{"compound": "Ta5Rh2", "space_group": "I4/mmm", "method": "r2SCAN", "calculated density [g cm⁻³]": 15.59, "mean nearest-neighbour distance [angstrom]": 2.711, "a [angstrom]": 3.300, "lattice parameter c [angstrom]": 21.73, "average distance from the Rh site to its 14 nearest neighbors [angstrom]": 2.948}
{"compound": "Hf2ZnN", "space_group": "R-3m", "method": "r2SCAN", "calculated density [g cm⁻³]": 11.78, "mean nearest-neighbour distance [angstrom]": 2.396, "a [angstrom]": 3.214, "lattice parameter c [angstrom]": 20.63, "average distance from the Hf site to its 3 nearest neighbors [angstrom]": 2.239}
{"compound": "In4Sb3Se", "space_group": "Pmm2", "method": "r2SCAN", "calculated density [g cm⁻³]": 6.763, "mean nearest-neighbour distance [angstrom]": 3.003, "a [angstrom]": 4.206, "b [angstrom]": 7.254, "lattice parameter c [angstrom]": 7.271, "average distance from the In site to its 6 nearest neighbors [angstrom]": 3.029}
{"compound": "KLaAg2I6", "space_group": "R3", "method": "r2SCAN", "calculated density [g cm⁻³]": 4.814, "mean nearest-neighbour distance [angstrom]": 3.133, "a [angstrom]": 7.974, "lattice parameter c [angstrom]": 21.70, "average distance from the Ag site to its 6 nearest neighbors [angstrom]": 3.096}
{"compound": "CdPbSn2S3Se", "space_group": "Pm", "method": "PBEsol", "calculated density [g cm⁻³]": 6.290, "mean nearest-neighbour distance [angstrom]": 2.752, "a [angstrom]": 6.998, "b [angstrom]": 4.111, "lattice parameter c [angstrom]": 7.077, "conventional-cell β [degrees]": 108.3}
{"compound": "PbS2", "space_group": "Pnnm", "method": "HSE06", "calculated density [g cm⁻³]": 5.305, "mean nearest-neighbour distance [angstrom]": 2.373, "a [angstrom]": 5.408, "b [angstrom]": 7.037, "lattice parameter c [angstrom]": 4.463, "nearest-neighbor distance averaged over S atoms [angstrom]": 2.070}
{"compound": "In2Al4Se3S3", "space_group": "Cm", "method": "r2SCAN+D3(BJ)", "calculated density [g cm⁻³]": 3.691, "mean nearest-neighbour distance [angstrom]": 2.398, "a [angstrom]": 17.18, "b [angstrom]": 3.706, "lattice parameter c [angstrom]": 9.783, "conventional-cell β [degrees]": 104.3}
{"compound": "L12 FePt3", "system": "under biaxial strain of -0.8% in the (001) plane", "method": "r2SCAN", "remark": "not the ground state", "calculated density [g cm⁻³]": 18.20, "mean nearest-neighbour distance [angstrom]": 2.728, "minimum first-shell coordination distance d_min of Pt [angstrom]": 2.728, "longest center-to-vertex distance in the Pt coordination polyhedron [angstrom]": 2.753, "strain perpendicular to the (001) plane [%]": 1.019, "experiment": "unstrained FePt3 (isoferroplatinum, Pm-3m): density 18.41 g/cm³ (calculated from X-ray cell)"}
{"compound": "Cr7Ge", "space_group": "Pm-3", "system": "under biaxial strain of -0.5% in the (001) plane", "method": "r2SCAN", "calculated density [g cm⁻³]": 7.834, "mean nearest-neighbour distance [angstrom]": 2.305, "minimum first-shell coordination distance d_min of Cr [angstrom]": 2.225, "longest center-to-vertex distance in the Cr coordination polyhedron [angstrom]": 2.778, "strain perpendicular to the (001) plane [%]": 0.278}
{"compound": "Cu2AlGaSe4", "space_group": "I-4", "method": "HSE06", "calculated density [g cm⁻³]": 5.080, "mean nearest-neighbour distance [angstrom]": 2.417, "a [angstrom]": 5.644, "lattice parameter c [angstrom]": 11.07, "average distance from the Se site to its 4 nearest neighbors [angstrom]": 2.429}
{"compound": "Na3O4F", "space_group": "I4/mmm", "method": "r2SCAN", "calculated density [g cm⁻³]": 2.659, "mean nearest-neighbour distance [angstrom]": 1.826, "a [angstrom]": 3.343, "lattice parameter c [angstrom]": 16.98, "average distance from the Na site to its first coordination shell [angstrom]": 2.440}
{"compound": "BaSr3AsSe2I", "space_group": "Pm", "method": "HSE06", "calculated density [g cm⁻³]": 4.572, "mean nearest-neighbour distance [angstrom]": 3.156, "a [angstrom]": 7.922, "b [angstrom]": 4.603, "lattice parameter c [angstrom]": 7.988, "conventional-cell β [degrees]": 108.6}